Calculated properties

At the rev-vdW-DF2 level, breakdown of AlH(CH₃)I already adsorbed on Al/Sc-terminated Al₃Sc(111) into AlHI* and CH₃* shows a length of the breaking Al-C bond in the transition state of 2.36 angstrom, an absolute value of the transition-state imaginary frequency, frozen slab of 161 1/cm, a net charge on the adsorbate at the saddle point (Bader partitioning) of -1.07 e and a ZPE correction to the forward barrier of -0.03 eV.
At the rev-vdW-DF2 level, Al(CH₃)F* → AlF* + CH₃* on Mo(111) shows a length of the breaking Al-C bond in the transition state of 3.55 angstrom, an absolute value of the transition-state imaginary frequency, frozen slab of 101 1/cm, a net charge on the adsorbate at the saddle point (Bader partitioning) of -0.30 e and a ZPE correction to the forward barrier of -0.04 eV.
According to rev-vdW-DF2, the transfer of the cyclopentadienyl ring from adsorbed CpAl(N(CH₃)₂)2 to the Al/Ni-terminated NiAl(110) surface to leave adsorbed Al(N(CH₃)₂)2 has a length of the breaking Al-C bond in the transition state of 2.81 angstrom, an absolute value of the transition-state imaginary frequency, frozen slab of 119 1/cm, a net charge on the adsorbate at the saddle point (Bader partitioning) of -0.24 e and a ZPE correction to the forward barrier of -0.08 eV.
According to rev-vdW-DF2, the reaction Al(CH3CH(CH2)CH3)* → Al* + CH3CH(CH2)CH3* on Al-terminated RuAl(100) has a length of the breaking Al-C bond in the transition state of 3.20 angstrom, an absolute value of the transition-state imaginary frequency, frozen slab of 39 1/cm, a net charge on the adsorbate at the saddle point (Bader partitioning) of -0.89 e and a ZPE correction to the forward barrier of -0.03 eV.
According to rev-vdW-DF2, the elementary step *Al(CH₃) + *H → *Al + *CH₄ over Rh(211) has a length of the breaking Al-C bond in the transition state of 2.14 angstrom, a C···H distance in the TS geometry (bond making) of 1.52 angstrom, an absolute value of the transition-state imaginary frequency, frozen slab of 1109 1/cm, a net charge on the adsorbate at the saddle point (Bader partitioning) of 1.50 e and a ZPE correction to the forward barrier of -0.03 eV.
According to rev-vdW-DF2, the Al(CH₃)Cl₂* → AlCl₂* + CH₃* step on the Al-terminated (110) facet of γ-TiAl has a length of the breaking Al-C bond in the transition state of 2.72 angstrom, an absolute value of the transition-state imaginary frequency, frozen slab of 72 1/cm, a net charge on the adsorbate at the saddle point (Bader partitioning) of -1.46 e and a ZPE correction to the forward barrier of -0.01 eV.
At the rev-vdW-DF2 level, the reaction Al(CH3)3* → Al(CH3)2* + CH3* on Al-terminated θ-CuAl2(001) precovered with 2.2 dmap per nm² (1.83 nm² cell, dmap: 1-dimethylamino-2-propoxide) (remark: the surface itself rearranges; the layer rearranges into a higher form than its reference, and a lower one may exist; getting through the layer probably has a higher barrier) shows a length of the breaking Al-C bond in the transition state of 2.52 angstrom, an absolute value of the transition-state imaginary frequency, frozen slab of 110 1/cm, a net charge on the adsorbate at the saddle point (Bader partitioning) of -0.87 e and a ZPE correction to the forward barrier of -0.04 eV.
At the rev-vdW-DF2 level, the reaction AlH2(Cp)* → AlH2* + (Cp)* on Al/Rh-terminated RhAl(110) shows a length of the breaking Al-C bond in the transition state of 2.58 angstrom, an absolute value of the transition-state imaginary frequency, frozen slab of 129 1/cm, a net charge on the adsorbate at the saddle point (Bader partitioning) of 0.37 e and a ZPE correction to the forward barrier of -0.02 eV.
At the rev-vdW-DF2 level, the reaction Al(CH3)2* → Al(CH3)* + CH3* on Ru(10-15) shows a length of the breaking Al-C bond in the transition state of 2.61 angstrom, an absolute value of the transition-state imaginary frequency, frozen slab of 109 1/cm, a net charge on the adsorbate at the saddle point (Bader partitioning) of 0.81 e and a ZPE correction to the forward barrier of -0.02 eV.
According to rev-vdW-DF2, the reaction Al(CH3)ClF* → AlClF* + CH3* on Al-terminated Al3Ta(110) has a length of the breaking Al-C bond in the transition state of 2.75 angstrom, an absolute value of the transition-state imaginary frequency, frozen slab of 65 1/cm, a net charge on the adsorbate at the saddle point (Bader partitioning) of -1.21 e and a ZPE correction to the forward barrier of -0.02 eV.
According to rev-vdW-DF2, the reaction Al(CH3CH(CH2)CH3)* → Al* + CH3CH(CH2)CH3* on Al/Ir-terminated IrAl(110) (remark: a much lower path may exist) has a length of the breaking Al-C bond in the transition state of 3.03 angstrom, an absolute value of the transition-state imaginary frequency, frozen slab of 43 1/cm, a net charge on the adsorbate at the saddle point (Bader partitioning) of 0.59 e and a ZPE correction to the forward barrier of -0.07 eV.
At the rev-vdW-DF2 level, CH₃CH(CH₂)CH₃ transfer from adsorbed Al(CH₃CH(CH₂)CH₃)(Cp) to the Al/Co-terminated CoAl(110) surface leaving adsorbed Al(Cp) (remark: a much lower path may exist) shows a length of the breaking Al-C bond in the transition state of 2.39 angstrom, an absolute value of the transition-state imaginary frequency, frozen slab of 145 1/cm, a net charge on the adsorbate at the saddle point (Bader partitioning) of 0.48 e and a ZPE correction to the forward barrier of -0.02 eV.
According to rev-vdW-DF2, the elementary step AlH(CH₃)₂Br* + * → AlH(CH₃)Br* + CH₃* on Al-terminated Al₃Ti(110) (remark: the saddle is mainly another motion than the bond's breaking) has a length of the breaking Al-C bond in the transition state of 2.04 angstrom, an absolute value of the transition-state imaginary frequency, frozen slab of 47 1/cm, a net charge on the adsorbate at the saddle point (Bader partitioning) of -1.26 e and a ZPE correction to the forward barrier of -0.03 eV.
According to rev-vdW-DF2, Al(CH₃)₃Br* → Al(CH₃)₂Br* + CH₃* on W(110) (remark: a reactant or product has no intact minimum) has a length of the breaking Al-C bond in the transition state of 2.90 angstrom, an absolute value of the transition-state imaginary frequency, frozen slab of 127 1/cm, a net charge on the adsorbate at the saddle point (Bader partitioning) of -0.73 e and a ZPE correction to the forward barrier of -0.02 eV.